First-principles data

r2SCAN predicts that Sn-substituted InGaZnO4 (R3m, 25% of the In sublattice, 3.1×10²¹ cm⁻³) (Ga and Zn ordered into separate layers, periodic impurities in the neutral charge state, lattice vectors from r2SCAN before doping, SOC off) (remark: not checked against measurements) has a v_doped/v_undoped (band velocity at the Fermi surface, supercell folding corrected) of 1, a spectral weight retained by the unfolded band at E_F of 94 %, a fraction of the band's weight on tin at the Fermi surface of 9.2 % and a projected weight of the undoped band on the atom to be replaced, at the Fermi surface of 6.0 %. TASK on r²SCAN geometries predicts that hexagonal ZnO (P63mc) in which Al substitutes for 1.39% of the Zn (dopant concentration 5.9×10²⁰ cm⁻³) (periodically doped with neutral impurities, r2SCAN cell parameters from before doping, excluding SOC) (remark: not checked against measurements) has a v_doped/v_undoped (band velocity at the Fermi surface, supercell folding corrected) of 1, a spectral weight retained by the unfolded band at E_F of 99 %, a fraction of the band's weight on aluminum at the Fermi surface of 0.3 % and a projected weight of the undoped band on the atom to be replaced, at the Fermi surface of 0.7 %. r2SCAN gives SiGe (F-43m) with In on 3.7% of the Ge sites (8.7×10²⁰ cm⁻³) (ordered alloy, periodic array of neutral dopants, at the undoped r2SCAN lattice, no spin-orbit coupling) (remark: not checked against measurements) a v_doped/v_undoped (band velocity at the Fermi surface, supercell folding corrected) of 0.98, a spectral weight retained by the unfolded band at E_F of 79 %, a fraction of the band's weight on indium at the Fermi surface of 9.5 % and a projected weight of the undoped band on the atom to be replaced, at the Fermi surface of 2.2 %. TASK on r²SCAN geometries gives SiGe (F-43m) at 6.25% In occupancy of the Si site (1.5×10²¹ In atoms per cm³) (ordered alloy, periodically repeated neutral dopants, lattice constants fixed at the undoped r2SCAN values, no SOC) (remark: not checked against measurements; the mass is rough, as the band is strongly mixed) a v_doped/v_undoped (band velocity at the Fermi surface, supercell folding corrected) of 0.97.